At the SCAN+rVV10 level, Hf2InSi2 (Immm) (on the lattice of Hf2AlSi2) shows a density of states within about 0.2 eV of the Fermi level of 0.347 states/eV per atom. At the GGA-PBEsol level, PtPd3Ni4 (I4/mmm) (-1.5% biaxial strain in the (001) plane) shows a strain normal to the (001) plane of 2.020 %.